DFT results

- antiferrodistortive SrTiO<sub>3</sub>, substitutional yttrium impurity at the titanium site, 1 in 8: PBEsol ΔE<sub>sub</sub> 2.85 eV
- rhombohedral AgSn<sub>2</sub>Sb(11-20) slab (R-3m, no. 166), 6.3 Å film: PBEsol (remark: doubtful: the cell's symmetry or starting geometry may have kept it from a lower structure) specific surface energy 0.59 J/m²
- monoclinic MgY<sub>2</sub>HfO<sub>6</sub> (P2<sub>1</sub>/c, no. 14): PBEsol (remark: without LO-TO splitting) highest optical phonon frequency at Γ 685 1/cm
- tetragonal Mn<sub>4</sub>Al<sub>3</sub>Zn (I4/mmm, no. 139): r2SCAN electronic density of states near the Fermi level (within about 0.4 eV) 0.538 states/eV per atom, spin polarization near the Fermi level -40.11 %, highest spin magnetic moment among all atomic sites 3.084 μ_B, ΔE<sub>mix</sub> vs. P4/mmm MnAl and P4/mmm MnZn 10.18 meV atom⁻¹
- tetragonal Sr<sub>2</sub>Ti<sub>2</sub>AsSbOF<sub>2</sub> (I4mm, no. 107), substitutional sulfur impurity at the oxygen site, 1 in 4: PBEsol electronic density of states near the Fermi level (within about 0.4 eV) 0.394 states/eV per atom
- tetragonal Ag<sub>3</sub>PSe<sub>4</sub> (I-42m, no. 121): HSE06 heat of formation -0.20 eV per atom
- Sc2Al (P63/mmc): r2SCAN electronic density of states near the Fermi level (within about 0.4 eV) 1.022 states/eV per atom
- tetragonal Ag<sub>2</sub>Cu<sub>3</sub> (I4/mmm, no. 139): PBEsol average volume per atom 13.5 Å^3/atom
- MoNi4 (I4/m), (101) surface, 8.9 Å film: r2SCAN mean NN distance 2.429 angstrom, slab thickness between the outermost nuclei 8.112 angstrom, shortest nearest-neighbor distance 2.398 angstrom
- monoclinic CuIrS<sub>2</sub> (P2<sub>1</sub>/m, no. 11): r2SCAN (remark: doubtful: it includes the strain energy of another functional's geometry) heat of formation -0.38 eV per atom
- monoclinic Ba<sub>4</sub>CrCuF<sub>12</sub> (C2/m, no. 12): HSE06 total magnetic moment per atom 0.17 Bohr magnetons per atom
- tetragonal ScNi<sub>2</sub>P<sub>2</sub> (I4/mmm, no. 139): r2SCAN average volume per atom 12.9 Å^3/atom
- MgHfZn, (100) thin film, about 8 Å thick, with Cd for the outermost Mg: WC vacuum work function 3.18 eV
- tetragonal ZrTiCu (P4/nmm, no. 129), substitutional hafnium impurity at the titanium site, 1 in 8: r2SCAN ΔE<sub>sub</sub> 0.00 eV
- hexagonal Zr<sub>3</sub>Ta<sub>3</sub>Si<sub>2</sub>Ge (P-62m, no. 189): HSE06 average volume per atom 18.0 Å^3/atom
- monoclinic AgSbSe<sub>3</sub> (C2/m, no. 12): PBEsol electronic density of states near the Fermi level (within about 0.4 eV) 0.425 states/eV per atom
- trigonal HfTa<sub>5</sub>C<sub>6</sub> (P-3m1, no. 164), neutral tantalum vacancy (site 2 of 3), 48-atom cell: MS1 electronic density of states near the Fermi level (within about 0.4 eV) 0.273 states/eV per atom
- rhombohedral FeCo<sub>3</sub>(11-20) slab (R-3m, no. 166), 4.9 Å film: PBEsol total magnetic moment per atom 1.99 Bohr magnetons per atom
- monoclinic Ta<sub>15</sub>Sc<sub>2</sub>Nb<sub>13</sub>C<sub>15</sub> (Cm, no. 8), far pair: PBEsol (remark: doubtful: the reference from which the result counts may be unsound) defect pairing energy (negative when pairing is favourable) -0.079 eV
- monoclinic MgAu<sub>8</sub>Ga<sub>2</sub>(001) slab (C2/m, no. 12), 12.4 Å film: r2SCAN vacuum work function 4.63 eV
- orthorhombic Zr<sub>2</sub>TeSe (Pmc2<sub>1</sub>, no. 26): HSE06 average volume per atom 22.4 Å^3/atom
- rhombohedral In<sub>6</sub>AlSb<sub>7</sub> (R3, no. 146), neutral antimony vacancy (site 3 of 3), 42-atom cell, from the pure elements: SOGGA (remark: doubtful: it includes the strain energy of another functional's geometry) defect formation enthalpy ΔH<sub>f</sub> 2.67 eV
- orthorhombic MgPd<sub>2</sub>As(001) slab (Pnma, no. 62), 11.2 Å film: PBEsol electronic density of states near the Fermi level (within about 0.2 eV) 0.451 states/eV per atom
- monoclinic BaScAuTe<sub>3</sub> (P2<sub>1</sub>/m, no. 11): HSE06 average volume per atom 31.2 Å^3/atom
- hexagonal TaCo<sub>6</sub>Ge<sub>6</sub> (P6/mmm, no. 191): PET-OMat-S (machine-learned potential) average volume per atom 13.0 Å^3/atom
- tetragonal Sc<sub>2</sub>Zn(100) slab (I4/mmm, no. 139), 9.8 Å film: LDA (remark: doubtful: it includes the strain energy of another functional's geometry) specific surface energy 1.52 J/m²
- tetragonal Fe<sub>4</sub>Co<sub>3</sub>Pd (I4<sub>1</sub>/amd, no. 141): r2SCAN heat of formation -0.13 eV per atom
- Pd12Bi11AsSb4 (P1): MS-B86bl electronic density of states near the Fermi level (within about 0.4 eV) 0.462 states/eV per atom
- tetragonal ScPd<sub>2</sub>Cu (P4/mmm, no. 123), substitutional cadmium impurity at the palladium site, 1 in 16: LDA electronic density of states near the Fermi level (within about 0.4 eV) 0.527 states/eV per atom
- Zr4AgZn (P4/mmm), (110) surface, 4.6 Å film: MACE-MPA-0 (machine-learned potential) specific surface energy 1.43 J/m²
- tetragonal LuPd<sub>2</sub>Si<sub>2</sub> (I4/mmm, no. 139): OFR2 electronic density of states near the Fermi level (within about 0.4 eV) 0.483 states/eV per atom
- orthorhombic CsPb<sub>2</sub>Cl<sub>5</sub>(100) slab (Immm, no. 71), 10.8 Å film: HLE16 calculated lowest direct bandgap 4.370 eV